According to r2SCAN meta-GGA, tetragonal TiNi$_{2}$In$_{5}$ (space group I4/mmm) has a plasma frequency of 3.54 eV, a root mean square (RMS) electron velocity on the Fermi surface of 4.95 ×10⁵ m/s, a ρ$_{0λ}$ product of 20.5 ×10⁻¹⁶ Ω m², a lowest Drude plasma frequency of 2.16 eV, a maximum plasma energy ħω_p of 4.06 eV and a resistivity × MFP along the best axis of 15.8 ×10⁻¹⁶ Ω m².
At the r2SCAN meta-GGA level, rhombohedral Mg$_{6}$Cu$_{7}$ (space group R-3m) shows a plasma frequency of 6.19 eV, a root mean square (RMS) electron velocity on the Fermi surface of 7.75 ×10⁵ m/s, a ρ$_{0λ}$ product of 10.8 ×10⁻¹⁶ Ω m², a lowest Drude plasma frequency of 5.58 eV, a maximum plasma energy ħω_p of 6.47 eV and a resistivity × MFP along the best axis of 9.88 ×10⁻¹⁶ Ω m².
According to r2SCAN meta-GGA, tetragonal Fe$_{2}$Ni$_{9}$Sn (space group P4/mmm) has a plasma frequency of 4.30 eV, a root mean square (RMS) electron velocity on the Fermi surface of 3.92 ×10⁵ m/s, a ρ$_{0λ}$ product of 14.9 ×10⁻¹⁶ Ω m², a lowest Drude plasma frequency of 3.78 eV, a maximum plasma energy ħω_p of 4.53 eV and a resistivity × MFP along the best axis of 13.2 ×10⁻¹⁶ Ω m².
According to r2SCAN meta-GGA, cubic Sc$_{6}$Ni$_{7}$Zn$_{16}$ (space group Fm-3m) has a plasma frequency of 2.83 eV, a root mean square (RMS) electron velocity on the Fermi surface of 2.87 ×10⁵ m/s and a ρ$_{0λ}$ product of 19.4 ×10⁻¹⁶ Ω m².
According to r2SCAN meta-GGA, tetragonal Y$_{5}$Ge$_{3}$ (space group I4/mcm) has a plasma frequency of 1.65 eV, a root mean square (RMS) electron velocity on the Fermi surface of 2.07 ×10⁵ m/s, a ρ$_{0λ}$ product of 42.8 ×10⁻¹⁶ Ω m², a lowest Drude plasma frequency of 1.65 eV, a maximum plasma energy ħω_p of 1.66 eV and a resistivity × MFP along the best axis of 41.7 ×10⁻¹⁶ Ω m².
According to r2SCAN meta-GGA, cubic Cr$_{4}$RuPd (space group F-43m) has a plasma frequency of 3.46 eV, a root mean square (RMS) electron velocity on the Fermi surface of 3.14 ×10⁵ m/s and a ρ$_{0λ}$ product of 17.1 ×10⁻¹⁶ Ω m².
At the r2SCAN meta-GGA level, tetragonal HfCu$_{4}$Al$_{8}$ (space group I4/mmm) shows a plasma frequency of 4.14 eV, a root mean square (RMS) electron velocity on the Fermi surface of 5.82 ×10⁵ m/s, a ρ$_{0λ}$ product of 17.9 ×10⁻¹⁶ Ω m², a lowest Drude plasma frequency of 3.98 eV, a maximum plasma energy ħω_p of 4.21 eV and a resistivity × MFP along the best axis of 17.9 ×10⁻¹⁶ Ω m².
At the r2SCAN meta-GGA level, tetragonal Ta$_{2}$VW$_{3}$ (space group P4/mmm) shows a plasma frequency of 7.11 eV, a root mean square (RMS) electron velocity on the Fermi surface of 6.15 ×10⁵ m/s, a ρ$_{0λ}$ product of 6.86 ×10⁻¹⁶ Ω m², a lowest Drude plasma frequency of 6.32 eV, a maximum plasma energy ħω_p of 7.48 eV and a resistivity × MFP along the best axis of 6.15 ×10⁻¹⁶ Ω m².